{"compound": "Sn₃Pd", "space_group": "Pmmn, no. 59", "method": "DFT-r2SCAN", "remark": "doubtful: the k-mesh, or the interpolation on it, may be too coarse", "density of states within about 0.2 eV of the Fermi energy [states/eV per atom]": 0.446}
{"compound": "Pb₄SSeTe₂", "space_group": "Pmm2, no. 25", "method": "DFT-HSE06", "total-energy difference E − E(ordered Pmmm) [meV per atom]": -32.58}